Computed values

At the r2SCAN+D3(BJ) level, a Zr_{Zn} center in zincblende ZnSe (#216) (substitution level 1/16) shows a net spin moment of the cell of 1.926 μB and a largest spin moment on one atom of 1.074 μB. At the GGA-PBEsol level, Sb substituting for Se (site 2 of 3) in ZnIn2SSe3 (P1) (1 in 15) (remark: doubtful: the moment doesn't fit the electron count, so bands are partly filled on this k-mesh) shows a net spin moment of the cell of 0.854 μB and a largest spin moment on one atom of 0.235 μB. According to PBEsol+SOC, an I_{Se} center in CeSeH (#194) (substitution level 1/8) has a net spin moment of the cell of 8.207 μB, a largest spin moment on one atom of 0.902 μB and a largest orbital moment on one atom, in size of 0.822 μB. At the r²SCAN level, a Mn_{In} center in In₂Si₂O₇ (#12) (substitution level 1/6) shows a net spin moment of the cell of 4 μB and a largest spin moment on one atom of 3.512 μB. According to r2SCAN+D4, O substituting for N in KCN (Pmmn) (1 in 8) has a net spin moment of the cell of 1 μB and a largest spin moment on one atom of 0.193 μB. At the GGA-PBEsol level, a neutral V_{Be} center in BeZn₃S₂Se₂ (#35) (32 atoms per supercell) (remark: doubtful: the moment doesn't fit the electron count, so bands are partly filled on this k-mesh) shows a net spin moment of the cell of 0.689 μB and a largest spin moment on one atom of 0.100 μB. At the LDA level, Nb substituting for Sn (site 2 of 2) in SnSiGe2 (Pmc21) (1 in 8) (remark: doubtful) shows a net spin moment of the cell of 0.272 μB and a largest spin moment on one atom of 0.174 μB. According to r²SCAN, a Bi_{Ti} center in K₂HTiF₇ (#11) (substitution level 1/4) has a net spin moment of the cell of 1 μB and a largest spin moment on one atom of 0.173 μB.